Calculated properties

compound; space group; case; functional; energy of formation [eV/atom]
Ba11Sr4CaO16; I4/mmm; -; r2SCAN0; -2.78
Co4Al20O; P-42m, No. 111; spin-paired calculation; r2SCAN; -0.39
Sn4SeBr6; Cm, No. 8; -; r2SCAN+rVV10; -0.73
Ac3Pt4Ga4; Immm, No. 71; -; r2SCAN; -1.07